{"compound": "C2H4Sb4", "space_group": "P21/c", "system": "(010)-plane biaxial strain: -2%", "method": "r2SCAN+D3(BJ)", "longest distance from C to its first shell of neighbours [Å]": 2.275, "strain normal to the (010) plane [%]": 1.364}
{"compound": "C16H6F4N2O2", "space_group": "P21/c", "system": "at 4 gigapascals", "method": "r2SCAN+D3(BJ)", "longest distance from C to its first shell of neighbours [Å]": 1.477, "change in volume [%]": -13.49}
{"compound": "C9H5N", "space_group": "P-1", "system": "at 1 gigapascals", "method": "r2SCAN+D3(BJ)", "longest distance from C to its first shell of neighbours [Å]": 1.408, "change in volume [%]": -7.666}
{"compound": "C2 Hf1 N5 Nb6", "space_group": "Imm2", "system": "at 16 gigapascals", "method": "r2SCAN", "longest distance from C to its first shell of neighbours [Å]": 2.202, "change in volume [%]": -4.705}
{"compound": "C3 Si1", "space_group": "Pmma", "system": "(001)-plane biaxial strain: +1.5%", "method": "HSE06", "longest distance from C to its first shell of neighbours [Å]": 1.830, "strain normal to the (001) plane [%]": -0.641}
{"compound": "orthorhombic AgCNS", "system": "uniaxial strain ∥ [001]: -2%", "method": "r2SCAN", "longest distance from C to its first shell of neighbours [Å]": 1.172, "mean transverse strain [%]": 0.504}
{"compound": "C8H9NSe", "space_group": "P-1", "method": "r2SCAN+D3(BJ)", "longest distance from C to its first shell of neighbours [Å]": 1.497}
{"compound": "C1 Ge1 Si2", "space_group": "Cmm2", "system": "uniaxial strain ∥ [001]: +1%", "method": "r2SCAN", "longest distance from C to its first shell of neighbours [Å]": 2.069, "mean transverse strain [%]": -0.249}
{"compound": "C6H12O6Re2S2", "space_group": "P-1", "system": "at 2 GPa", "method": "r2SCAN+rVV10", "longest distance from C to its first shell of neighbours [Å]": 1.096}
{"compound": "C28H16N2", "space_group": "C2/c", "system": "at 6 gigapascals", "method": "HSE06+D3", "longest distance from C to its first shell of neighbours [Å]": 1.418, "change in volume [%]": -21.68}
{"compound": "C5 Fe1 Se5", "space_group": "C2/c", "system": "(100)-plane biaxial strain: +2%", "method": "r2SCAN+rVV10", "longest distance from C to its first shell of neighbours [Å]": 1.787}
{"compound": "C40H24S2", "space_group": "P-1", "system": "at 3 gigapascals", "method": "rVV10", "longest distance from C to its first shell of neighbours [Å]": 1.485, "change in volume [%]": -12.51}